Relaxed structures from a DFT study of O on P's site at the P core of the perfect 60° dislocation in InP (F-43m)

They can include metastable forms and reference structures, such as a clean host or a free molecule. Learned potentials proposed many of the starting structures, and made any amorphous part.

The defect in the dipole's cell (In288OP287, charge +1), relaxed in r2SCAN:
576
Lattice="19.6787 -20.5315 -0.9592 23.5939 20.5315 0.4259 0 0 16.707" pbc="T T T"
P 23.942 -3.85 -0.054
In 26.351 -2.989 -0.056
In 19.1 -3.007 -0.017
P 21.718 -7.261 0.136
P 29.094 -7.197 0.131
In 24.123 -6.411 0.096
P 16.763 -3.911 0.129
P 31.579 -3.572 0.089
P 11.529 -0.598 0.114
P 21.508 -17.533 0.214
In 23.963 -16.656 0.204
P 24.132 -14.09 0.223
In 26.577 -13.257 0.218
P 26.642 -10.672 0.187
In 21.777 -9.821 0.205
In 29.08 -9.813 0.2
In 16.925 -6.449 0.242
In 31.521 -6.231 0.185
In 16.801 -16.679 0.274
P 16.944 -14.124 0.343
In 19.339 -13.239 0.266
P 19.376 -10.682 0.268
In 14.618 -9.833 0.402
P 14.551 -7.298 0.412
In 34.207 -2.894 0.407
P 12.243 -10.699 0.545
In 12.066 -3.063 0.487
P 42.139 -0.467 0.59
In 37.47 0.437 0.618
In 9.835 -6.6 0.654
P 34.997 -0.414 0.695
P 7.421 -7.32 0.772
P 9.812 -4.108 0.823
P 37.995 2.959 0.773
In 5.37 -2.935 0.933
In 33.445 4.073 0.943
In 35.854 7.314 0.895
P 33.438 6.58 1.006
P 6.078 -0.451 1.132
In 8.614 0.369 1.145
In 1.316 0.466 1.117
P 31.086 3.191 1.07
In 31.019 10.693 1.11
P 9.226 2.883 1.164
In 11.826 3.533 1.18
P 11.783 6.202 1.208
In 28.657 7.358 1.175
P 14.208 9.808 1.243
P 28.622 9.882 1.208
In 26.441 3.879 1.35
P 26.308 6.424 1.299
In 14.184 7.19 1.299
P 21.486 9.807 1.338
In 16.645 10.659 1.315
In 23.883 10.69 1.306
P 16.728 13.245 1.322
P 23.955 13.247 1.346
In 26.348 14.151 1.3
P 16.86 2.938 1.418
P 19.113 6.379 1.372
In 21.517 7.245 1.365
In 19.174 14.085 1.365
P 19.405 16.65 1.436
P 26.556 16.702 1.397
In 21.863 17.543 1.443
P 14.973 -0.592 1.487
P 24.099 2.956 1.456
In 19.265 3.816 1.46
P 22.176 -0.472 1.729
P 29.319 -0.419 1.711
In 17.3 0.395 1.664
In 24.536 0.427 1.709
In 22.692 -2.994 2.019
In 31.419 0.864 2.017
P 20.318 -3.867 2.084
P 27.684 -3.803 2.068
In 30.125 -2.894 2.115
P 25.378 -7.245 2.195
In 20.505 -6.418 2.228
In 27.801 -6.381 2.201
In 15.536 -3.031 2.176
In 20.345 -16.657 2.306
P 20.516 -14.099 2.349
In 22.932 -13.231 2.31
P 22.99 -10.667 2.294
P 30.28 -10.74 2.295
In 25.411 -9.819 2.268
P 18.126 -7.29 2.328
P 32.733 -7.168 2.297
P 17.928 -17.569 2.353
In 15.799 -13.229 2.44
In 18.193 -9.835 2.369
In 35.206 -6.394 2.448
P 15.803 -10.688 2.478
In 13.367 -6.482 2.524
P 13.239 -3.958 2.534
P 35.394 -3.814 2.503
In 37.913 -2.995 2.568
In 11.047 -9.899 2.651
P 11.017 -7.389 2.727
P 38.562 -0.486 2.7
In 41.014 0.432 2.683
In 34.044 0.684 2.824
In 6.29 -6.438 2.879
In 8.777 -3.164 2.943
In 36.944 3.925 2.874
P 6.38 -3.902 3.009
P 34.551 3.167 3.009
P 37.007 6.453 2.967
In 32.255 7.381 3.111
P 2.471 -0.427 3.192
In 4.948 0.461 3.22
P 5.483 2.993 3.241
In 7.993 3.792 3.249
In 29.91 4.053 3.171
P 32.217 9.894 3.184
P 9.544 -0.723 3.298
P 13.145 2.841 3.33
P 8.104 6.376 3.262
P 29.864 6.562 3.251
In 10.574 7.166 3.28
In 13.005 10.738 3.314
In 27.447 10.729 3.31
In 13.554 0.272 3.377
P 27.64 3.012 3.446
P 15.453 6.363 3.406
In 17.875 7.231 3.45
In 25.114 7.281 3.393
P 17.864 9.806 3.411
P 25.07 9.831 3.388
In 20.285 10.664 3.427
P 27.486 13.267 3.376
In 22.786 14.113 3.443
In 15.564 3.778 3.47
In 22.898 3.841 3.536
P 22.735 6.394 3.455
P 20.369 13.23 3.451
P 23.021 16.67 3.521
In 25.444 17.591 3.498
P 20.518 2.962 3.569
P 18.574 -0.466 3.784
P 25.761 -0.473 3.837
In 20.941 0.424 3.782
In 28.078 0.501 3.764
P 23.949 -3.85 4.133
In 19.076 -2.983 4.138
In 26.358 -2.99 4.126
P 21.722 -7.262 4.323
P 29.093 -7.188 4.305
In 24.127 -6.411 4.276
P 16.739 -3.896 4.272
P 31.579 -3.569 4.267
P 21.51 -17.53 4.387
In 16.8 -16.678 4.45
In 23.965 -16.657 4.368
P 24.132 -14.091 4.395
In 26.577 -13.258 4.385
In 19.34 -13.244 4.447
P 26.642 -10.671 4.36
In 21.78 -9.822 4.386
In 29.076 -9.799 4.365
In 16.921 -6.435 4.413
In 31.522 -6.227 4.362
P 11.451 -0.628 4.413
P 16.944 -14.123 4.518
P 19.38 -10.688 4.455
In 14.623 -9.849 4.584
P 14.557 -7.317 4.598
In 12.079 -3.083 4.636
In 34.207 -2.893 4.585
P 12.242 -10.707 4.72
In 9.827 -6.602 4.834
P 42.147 -0.464 4.762
In 37.468 0.437 4.795
P 34.995 -0.413 4.872
P 37.995 2.959 4.949
P 7.415 -7.322 4.951
P 9.816 -4.108 5.002
In 5.367 -2.929 5.119
In 33.443 4.069 5.12
In 35.853 7.307 5.072
P 31.084 3.186 5.247
P 33.436 6.575 5.183
P 6.067 -0.444 5.326
In 1.327 0.466 5.28
In 31.016 10.692 5.29
In 8.596 0.409 5.356
P 9.213 2.917 5.354
In 11.791 3.624 5.387
P 11.771 6.264 5.394
In 28.657 7.357 5.354
P 14.211 9.827 5.419
P 28.619 9.882 5.388
P 14.966 -0.585 5.549
In 26.444 3.879 5.531
P 19.116 6.387 5.547
P 26.309 6.424 5.479
In 14.187 7.215 5.472
In 21.52 7.25 5.54
P 21.489 9.811 5.515
In 16.649 10.672 5.493
In 23.887 10.692 5.484
P 23.957 13.25 5.524
P 16.731 13.255 5.5
In 19.178 14.092 5.542
In 26.35 14.153 5.478
P 16.858 2.95 5.598
P 24.104 2.957 5.639
In 19.266 3.824 5.635
P 19.408 16.655 5.612
P 26.556 16.704 5.578
In 21.867 17.547 5.616
In 17.288 0.406 5.813
P 22.163 -0.466 5.915
P 29.315 -0.42 5.895
In 24.528 0.426 5.892
P 20.295 -3.852 6.248
In 22.676 -2.99 6.194
In 31.416 0.862 6.204
P 27.686 -3.806 6.251
In 15.522 -3.008 6.329
In 30.126 -2.895 6.295
In 25.414 -9.82 6.445
P 25.379 -7.246 6.376
In 20.496 -6.404 6.402
In 27.803 -6.385 6.383
P 17.93 -17.567 6.529
In 20.348 -16.657 6.483
P 20.518 -14.098 6.532
In 22.936 -13.234 6.487
P 22.992 -10.669 6.474
P 30.273 -10.7 6.47
In 18.191 -9.826 6.548
P 18.117 -7.278 6.505
P 32.735 -7.162 6.476
In 15.802 -13.235 6.619
In 35.208 -6.391 6.627
P 15.807 -10.695 6.66
In 13.367 -6.484 6.699
P 13.234 -3.957 6.705
P 35.397 -3.811 6.681
In 37.915 -2.994 6.745
In 11.048 -9.905 6.825
P 11.018 -7.394 6.9
P 38.565 -0.485 6.875
In 41.018 0.433 6.855
In 34.044 0.683 7.003
In 6.294 -6.426 7.057
In 8.807 -3.141 7.123
In 36.945 3.922 7.051
P 37.009 6.45 7.144
P 6.404 -3.886 7.188
P 34.551 3.165 7.186
In 29.909 4.05 7.348
In 32.254 7.378 7.288
P 2.452 -0.426 7.37
In 4.917 0.469 7.395
P 5.464 2.999 7.418
In 7.964 3.807 7.433
P 8.094 6.389 7.439
P 29.863 6.559 7.429
In 10.546 7.226 7.448
P 32.217 9.891 7.361
P 9.566 -0.676 7.525
In 13.636 0.302 7.461
P 13.124 2.866 7.502
In 13.009 10.746 7.494
In 27.446 10.732 7.489
P 27.639 3.009 7.627
In 15.544 3.8 7.634
P 15.449 6.379 7.58
P 22.731 6.392 7.633
In 17.876 7.234 7.625
In 25.111 7.28 7.572
P 17.863 9.809 7.588
P 25.069 9.831 7.566
In 20.284 10.664 7.604
P 20.367 13.229 7.628
P 27.49 13.272 7.555
In 22.784 14.112 7.62
P 20.509 2.962 7.745
In 22.891 3.838 7.714
P 23.014 16.669 7.698
In 25.434 17.59 7.675
In 28.068 0.497 7.945
P 18.524 -0.457 7.968
P 25.749 -0.474 8.021
In 20.904 0.421 7.963
P 23.938 -3.849 8.308
In 19.062 -2.971 8.31
In 26.349 -2.991 8.303
P 16.721 -3.875 8.441
P 31.581 -3.57 8.445
P 26.643 -10.669 8.541
P 21.715 -7.258 8.497
P 29.095 -7.191 8.489
In 24.121 -6.411 8.454
In 31.523 -6.227 8.542
P 11.55 -0.629 8.538
P 21.508 -17.533 8.566
In 16.803 -16.677 8.628
In 23.961 -16.654 8.552
P 24.134 -14.09 8.575
In 26.577 -13.252 8.568
In 19.339 -13.232 8.627
P 19.373 -10.672 8.64
In 21.777 -9.819 8.562
In 29.078 -9.804 8.56
In 16.915 -6.416 8.591
P 16.945 -14.121 8.699
In 14.623 -9.848 8.759
P 14.558 -7.316 8.773
In 12.093 -3.121 8.824
In 34.209 -2.893 8.763
P 12.244 -10.709 8.895
P 42.138 -0.467 8.939
In 9.829 -6.608 9.004
P 34.999 -0.413 9.05
In 37.472 0.438 8.972
P 7.415 -7.323 9.127
P 37.997 2.96 9.128
P 9.817 -4.112 9.18
In 35.855 7.306 9.248
In 5.363 -2.933 9.291
In 33.445 4.069 9.297
P 31.087 3.186 9.423
P 33.438 6.575 9.359
P 6.037 -0.437 9.5
In 1.314 0.466 9.459
P 9.183 2.917 9.527
In 11.73 3.733 9.516
In 28.653 7.353 9.531
In 31.015 10.689 9.465
In 8.536 0.404 9.565
P 11.748 6.331 9.551
P 14.21 9.823 9.601
P 28.618 9.879 9.565
P 14.887 -0.564 9.739
In 26.437 3.873 9.709
P 19.105 6.381 9.726
P 26.304 6.418 9.657
In 14.189 7.21 9.656
In 21.512 7.243 9.718
P 21.483 9.804 9.693
In 16.647 10.664 9.674
In 23.881 10.688 9.661
P 16.729 13.249 9.679
P 23.953 13.246 9.701
In 19.176 14.087 9.721
In 26.346 14.151 9.655
P 16.838 2.96 9.759
P 24.093 2.952 9.818
In 19.254 3.819 9.81
P 19.405 16.651 9.79
P 26.551 16.703 9.752
In 21.862 17.543 9.794
In 17.218 0.426 9.996
P 22.127 -0.47 10.099
P 29.32 -0.422 10.067
In 24.501 0.42 10.072
P 20.283 -3.852 10.417
P 27.685 -3.806 10.425
In 22.666 -2.991 10.37
In 31.42 0.861 10.375
In 15.497 -2.983 10.494
In 30.125 -2.897 10.471
P 22.992 -10.668 10.648
In 25.413 -9.821 10.625
P 25.379 -7.247 10.55
In 20.489 -6.404 10.579
In 27.802 -6.384 10.561
P 17.93 -17.57 10.707
In 20.347 -16.659 10.661
P 20.519 -14.101 10.704
In 22.936 -13.233 10.666
P 30.276 -10.727 10.662
In 18.181 -9.797 10.732
P 18.097 -7.24 10.7
P 32.733 -7.169 10.654
In 15.802 -13.227 10.798
P 15.804 -10.685 10.842
In 35.206 -6.395 10.804
In 13.368 -6.494 10.877
P 13.238 -3.969 10.896
P 35.395 -3.815 10.858
In 37.913 -2.996 10.923
In 12.86 0.339 10.945
In 11.049 -9.909 10.999
In 41.015 0.431 11.035
P 11.018 -7.399 11.072
P 38.564 -0.487 11.054
In 6.28 -6.453 11.235
In 34.046 0.684 11.18
In 36.946 3.927 11.23
In 8.759 -3.2 11.301
P 37.01 6.455 11.324
P 6.362 -3.917 11.366
P 34.553 3.168 11.364
P 2.44 -0.43 11.546
In 29.91 4.05 11.524
In 32.255 7.378 11.463
P 32.218 9.891 11.537
In 4.9 0.472 11.581
P 13.014 2.856 11.574
P 5.464 2.998 11.6
In 7.965 3.813 11.616
P 8.094 6.39 11.624
P 29.864 6.559 11.605
P 9.453 -0.751 11.688
In 10.559 7.186 11.671
In 25.1 7.269 11.75
P 25.06 9.819 11.743
In 13.005 10.738 11.676
In 27.438 10.719 11.666
P 27.477 13.257 11.732
P 27.64 3.008 11.801
In 15.483 3.7 11.799
P 15.42 6.305 11.762
P 22.719 6.376 11.81
In 17.844 7.191 11.807
P 17.85 9.774 11.767
In 20.27 10.644 11.783
P 20.36 13.213 11.806
In 22.776 14.102 11.798
P 20.488 2.943 11.92
In 22.874 3.822 11.895
P 23.009 16.661 11.875
In 25.43 17.585 11.852
In 20.849 0.404 12.15
In 28.073 0.497 12.114
P 18.445 -0.48 12.152
P 25.755 -0.477 12.184
P 23.938 -3.852 12.478
In 19.054 -2.985 12.481
In 26.349 -2.993 12.477
In 24.122 -6.413 12.627
P 31.58 -3.573 12.621
P 21.508 -17.534 12.744
In 23.961 -16.656 12.734
P 26.642 -10.671 12.72
In 21.779 -9.82 12.736
In 29.078 -9.808 12.739
P 21.717 -7.26 12.667
P 29.094 -7.195 12.666
In 31.522 -6.23 12.719
P 16.678 -3.786 12.655
P 11.398 -0.589 12.727
In 16.802 -16.679 12.805
P 24.132 -14.091 12.754
In 26.575 -13.256 12.753
In 19.34 -13.239 12.797
P 19.378 -10.681 12.801
In 16.889 -6.353 12.786
P 16.945 -14.123 12.874
In 14.625 -9.834 12.944
In 34.208 -2.894 12.939
P 14.553 -7.298 12.961
In 12.076 -3.049 12.972
P 12.246 -10.696 13.075
P 42.138 -0.469 13.118
In 37.471 0.437 13.149
In 9.841 -6.617 13.183
P 34.998 -0.414 13.227
P 7.423 -7.324 13.304
P 9.839 -4.125 13.346
P 37.996 2.959 13.304
In 35.856 7.316 13.427
In 5.347 -2.942 13.474
In 33.446 4.074 13.475
P 33.44 6.581 13.536
In 1.315 0.465 13.641
P 31.088 3.192 13.601
In 31.019 10.689 13.643
P 6.002 -0.447 13.684
In 8.494 0.404 13.723
P 9.175 2.895 13.709
In 11.763 3.539 13.737
In 28.656 7.354 13.707
P 28.621 9.879 13.741
P 11.765 6.204 13.755
P 26.307 6.419 13.832
In 14.173 7.18 13.83
P 14.204 9.8 13.775
In 16.64 10.653 13.847
In 23.866 10.671 13.837
In 26.337 14.141 13.833
P 16.756 2.807 13.944
In 26.441 3.874 13.883
P 19.074 6.311 13.902
In 21.482 7.205 13.893
P 21.468 9.774 13.868
P 16.725 13.24 13.854
P 23.944 13.232 13.878
In 19.172 14.082 13.896
P 26.538 16.693 13.932
P 24.099 2.951 13.991
In 19.187 3.73 13.984
P 19.403 16.647 13.966
In 21.861 17.541 13.971
P 22.15 -0.475 14.248
P 29.321 -0.42 14.24
In 24.516 0.42 14.233
In 17.182 0.26 14.267
In 22.669 -2.998 14.541
In 31.419 0.865 14.549
P 20.287 -3.858 14.589
P 27.685 -3.806 14.599
In 30.125 -2.895 14.646
P 25.378 -7.246 14.725
In 27.801 -6.384 14.736
O 15.348 -0.76 14.679
In 20.347 -16.66 14.838
In 22.934 -13.234 14.843
P 22.991 -10.669 14.824
P 30.279 -10.745 14.832
In 25.412 -9.82 14.801
P 18.11 -7.267 14.841
P 32.733 -7.175 14.829
In 20.495 -6.409 14.75
In 15.584 -2.9 14.804
P 17.929 -17.57 14.884
P 20.518 -14.101 14.879
In 18.187 -9.818 14.891
In 15.801 -13.231 14.973
P 15.806 -10.691 15.015
In 13.393 -6.391 15.048
In 35.205 -6.398 14.979
P 35.395 -3.817 15.034
P 13.269 -3.837 15.061
In 37.913 -2.997 15.099
In 11.066 -9.872 15.181
P 38.564 -0.488 15.23
In 41.016 0.43 15.213
P 11.053 -7.354 15.258
In 6.289 -6.441 15.408
In 34.044 0.685 15.356
In 36.944 3.926 15.405
P 6.392 -3.905 15.533
In 8.795 -3.176 15.454
P 34.552 3.168 15.54
P 37.008 6.454 15.499
In 32.263 7.394 15.641
P 2.439 -0.429 15.73
In 29.914 4.059 15.701
P 32.235 9.91 15.714
P 9.588 -0.738 15.78
In 4.9 0.468 15.775
P 13.187 2.717 15.805
P 5.466 2.994 15.78
In 7.972 3.8 15.803
P 8.099 6.379 15.802
P 29.872 6.568 15.781
In 10.571 7.162 15.832
In 13.004 10.73 15.848
In 27.441 10.724 15.84
In 13.794 0.107 15.891
P 15.446 6.344 15.933
In 25.103 7.274 15.922
P 17.858 9.788 15.939
P 25.064 9.824 15.918
P 27.485 13.263 15.906
P 27.645 3.014 15.976
In 15.544 3.763 16.002
P 22.723 6.383 15.983
In 17.868 7.211 15.979
In 20.278 10.652 15.956
P 20.362 13.219 15.981
In 22.778 14.105 15.973
In 25.428 17.586 16.032
P 20.497 2.944 16.092
In 22.879 3.83 16.061
P 23.009 16.663 16.053
P 18.572 -0.501 16.343
In 20.933 0.412 16.313
In 28.076 0.501 16.289
P 25.758 -0.472 16.357
